Compound, Space group, Case, Method, Remark, Result, experiment
tetragonal CaPbF4, "P4/mmm, #123", (001) face, r²SCAN, -, surface energy σ 0.39 J m-2, -
Ru2Si on AlSb(110), -, -, r²SCAN with HSE06 band edges, this method failed a lab check: a barrier's change between two contacts on one III–V crystal; this method failed a lab check: a barrier's change between two nitrides or other such compounds on Si or Ge, n-type Schottky barrier 0.956 eV; p-type Schottky barrier 0.615 eV, -
Pna21 MgSiN2(100) on R-3m RbErS2(10-11), -, -, r²SCAN+rVV10 with HSE06 band edges, 4f levels left out, VBO (MgSiN2 relative to RbErS2) 0.0639 eV; CBO (MgSiN2 relative to RbErS2) 2.49 eV, -
W3Zr gate on a-ZrO2, -, -, r²SCAN with HSE06 band edges, a learned potential made the glass; doubtful, p-type Schottky barrier 4.13 eV, -
"YN(100) deposited on tetragonal ZrO2(001), fit 3", -, -, r²SCAN+rVV10 with HSE06 band edges, -, VBO (YN relative to ZrO2) 2.54 eV; CBO (YN relative to ZrO2) -2.09 eV, -
"BAs(111)A deposited on Th3N4(0001), fit 2", -, -, r²SCAN+rVV10 with HSE06 band edges, -, VBO (BAs relative to Th3N4) 0.928 eV; CBO (BAs relative to Th3N4) 0.448 eV, -
Ge/SiGe (Ge fraction 0.75) on Si(001), -, -, HSE06+SOC, -, CBO (Si0.25Ge0.75 relative to Ge) -0.117 eV; VBO (Ge relative to Si0.25Ge0.75) 0.270 eV; theoretical band gap of Ge 0.455 eV; theoretical band gap of Si0.25Ge0.75 0.608 eV, -
hexagonal SrAu2Zn3, "P6/mmm, #191", -, r²SCAN, -, modulus of elasticity in shear 29 GPa; elastic modulus 79 GPa, -
Pd on GaSb(110), -, -, r²SCAN with HSE06 band edges, this method failed a lab check: a barrier's change between two contacts on one III–V crystal; this method failed a lab check: a barrier's change between two nitrides or other such compounds on Si or Ge, n-type Schottky barrier 0.388 eV; p-type Schottky barrier 0.150 eV, "Pd on GaSb: Schottky barrier for electrons = 0.6 eV (300 K, n-type, highest reported value)"
Sn(100) in contact with δ-MoN-type MoN(0001), -, -, r²SCAN+rVV10, -, reversible work per unit area to separate the interface into two free surfaces 1.53 J m-2; work of adhesion (capped at twice the metal surface energy) 1.19 J m-2; contact angle (CA) 0 deg; metal–substrate distance 1.66 Å, -
Fe3C(010)/tetragonal GeO2(101), -, -, r²SCAN+rVV10, -, closest atomic contact across the interface 1.87 Å; interfacial dipole energy -0.967 eV, -
MgI2(0001) deposited on hexagonal MoTe2(0001), -, -, r²SCAN+rVV10 with HSE06 band edges, -, VBO (MgI2 relative to MoTe2) -1.60 eV; CBO (MgI2 relative to MoTe2) 1.33 eV, -